Task: estimate the GGA-PBE result for In1 N2 Sc1 (No. 33).
Answer: volume 15.2 Å³/atom

Task: estimate the LDA result for As1 Nb4 P3 (No. 5) (-1% (001) biaxial strain).
Answer: volume 15.5 Å³/atom

Q: What does PET-OMAD-S (machine-learned potential) give for Au3 Ga3 Sn2 (No. 25)?
A: The volume is 21.9 Å³/atom.

Task: estimate the SevenNet-l3i5 (machine-learned potential) result for Hf1 Nb3 O8 (No. 12).
Answer: volume 12.5 Å³/atom